DFT results

Compound; Space group; Case; Method; Result; lab value
Ga1 Hf2 N1; P63/mmc; +0.5% uniaxial deformation along [1-100]; GAM; "mean density of states in a window of roughly ±0.2 eV centred on E_F 0.328 states/eV per atom; total energy per atom referenced to zero strain 0.296 meV/atom; uniaxial stress (tension positive) 1.279 GPa"; -
Ni; Pm-3n; -; r²SCAN+rVV10; "mean density of states in a window of roughly ±0.2 eV centred on E_F 1.931 states/eV per atom; DOS spin polarization near E_F -85.67 %; maximum atom-resolved spin moment 0.753 Bohr magnetons"; Ni (fcc, Fm-3m): ordered moment = 0.6 μB (for Ni, 0 K, neutron diffraction)
Hf2 N4 Ti1 Zr1; P3m1; -; DFT-r2SCAN; mean density of states in a window of roughly ±0.2 eV centred on E_F 0.284 states/eV per atom; -
O1 Ti1; P-62m; under biaxial strain of +4.5% in the (0001) plane, other dimensions fixed; DFT-r2SCAN; "mean density of states in a window of roughly ±0.2 eV centred on E_F 0.138 states/eV per atom; total energy per atom referenced to zero strain 64.97 meV/atom; avg. in-plane stress (+ = tension) 20.42 GPa"; -